Simulation summary

According to hybrid DFT (HSE06), hexagonal BaF$_8$O$_2$V$_2$ (P622) has a theoretical E$_g$^dir of 5.59 eV, a theoretical density of 2.43 g/cc and a signed distance to the hull of all other phases (positive above) of -37 meV per atom.

According to DFT (r2SCAN), orthorhombic Co-Al compound CoAl$_4$ (Cmmm) has an E$_f$ of -0.2 eV/atom. Experimentally, CoAl4 (γ) has a formation enthalpy of -161 kJ/mol.

At the DFT (r2SCAN) level, tetragonal Ca-Fe-Co-Al compound CaFeCoAl$_2$ (I$\bar{4}$m2) shows a net spin moment of 0.8 μB per atom.

At the r2SCAN+DMFT at 600 K with a fixed double counting level, NbMn4Ga2C3 (R-3m) (double counting: fixed, bands: r2scan, kelvin: 600) shows a DMFT magnetic-ion character of the band-edge states (lesser of the two edge values, 0 if there is no gap or a broad band defines it) of 0.00 %.

At the DFT (r2SCAN) level, Rh4O3 (P321) shows a theoretical density of 9.26 g/cc, a signed distance to the hull of all other phases (positive above) of 106 meV per atom, a cohesive energy (E$_{coh}$) of 4.86 eV/atom and an electronic DOS g(E$_F$) of 0.42 per eV per atom.

At the DFT (r2SCAN) level, orthorhombic tantalum ruthenium arsenide (TaRuAs) (Pnma) shows a net spin moment of 0.0 μB per atom.

According to r2SCAN+DMFT at 600 K with a fixed double counting, paramagnetic, rhombohedral rubidium titanium telluride (RbTiTe$_2$) (R$\bar{3}$m) (double counting: fixed, bands: r2scan, kelvin: 600) has a paramagnetic DMFT band gap of 0.0 eV, a maximum persistent local moment μ$_{loc}$ (one Cartesian component, paramagnetic DMFT) of 0.92 μ_B and a maximum DMFT instantaneous local moment √⟨m_z²⟩ of 1.60 μ_B.

According to DFT (r2SCAN), the (001) surface plane of tetragonal lithium vanadium nitride (Li$_2$VN$_2$) (P4$_2$/nmc) has a work function Φ of 2.6 eV.

According to r2SCAN+rVV10, monoclinic gallium tin tantalum sulfide (GaSnTaS$_5$) (P2$_1$/c) has an E$_f$ of -0.8 eV/atom.

According to DFT (r2SCAN), Ga2SiO3 (P1) has an average volume per atom of 15 A^3/atom.

At the DFT (r2SCAN) level, monoclinic CuF$_2$LiNaO (P2$_1$/m) shows a theoretical density of 3.88 g/cc, a signed distance to the hull of all other phases (positive above) of 158 meV per atom and a cohesive energy (E$_{coh}$) of 4.00 eV/atom.

At the r2SCAN+U level, orthorhombic Fe$_2$NiO$_6$Si (Cmme) shows a site magnetic moment (max.) of 3.95 μ_B, a saturation magnetisation μ_0M_s of 0.00 T and an energy by which FM order is favored over the best competing order of -124 meV per magnetic atom.

At the r2SCAN+U level, Mn2Fe4O3(PO4)3 (C2/c) shows a net spin moment of 0.0 μB per atom.

At the DFT (r2SCAN) level, trigonal ClKO$_3$ (P3m1) shows an E$_f$ of -0.8 eV/atom. As measured, ClKO3 (P21/m) has a formation enthalpy of -397.73 kJ/mol, or -0.82444 eV/atom (298.15 K).

At the DFT (r2SCAN) level, rhombohedral iron chromium sulfide (FeCrS$_3$) (R3c) shows a site magnetic moment (max.) of 3.52 μ_B, a saturation magnetisation μ_0M_s of 0.00 T and an energy by which FM order is favored over the best competing order of -132 meV per magnetic atom.

According to DFT (r2SCAN), TiRuO4 (I41md) has a shear modulus of 99 GPa and a modulus of elasticity of 263 GPa.

At the DFT (r2SCAN) level, monoclinic AgGeLiO$_2$ (Cm) shows an E$_f$ of -1.5 eV/atom.

At the DFT (r2SCAN) level, monoclinic barium iron titanium nitride (Ba$_3$FeTiN$_4$) (C2/m) shows an average volume per atom of 20 A^3/atom.

At the DFT (r2SCAN) level, Rb<sub>2</sub>KZrTeBrF<sub>4</sub> (I4mm) shows a shear modulus of 6 GPa and a modulus of elasticity of 17 GPa.

According to DFT (r2SCAN), Ti5VCrBi (P4/mmm) has an average volume per atom of 18 A^3/atom.

At the DFT (r2SCAN) level, the (0001) surface of RbCr3O8 (P-3) (remark: may be polar) shows a specific surface energy of 0.7 J/m².

According to DFT (r2SCAN), tetragonal chromium zinc germanide (Cr$_2$ZnGe) (I4/mcm) has an E$_f$ of 0.0 eV/atom.

At the DFT (r2SCAN) level, B-type Lu$_2$O$_3$ (non-spin-polarized) shows a theoretical band gap of 4.5 eV. Measurements on Lu2O3 (Ia-3) find a band gap of 5.5 eV.

At the DFT (r2SCAN) level, trigonal CaF$_2$Se$_4$Sn$_2$ (P$\bar{3}$m1) shows a theoretical density of 4.94 g/cc, a signed distance to the hull of all other phases (positive above) of 78 meV per atom and a cohesive energy (E$_{coh}$) of 3.90 eV/atom.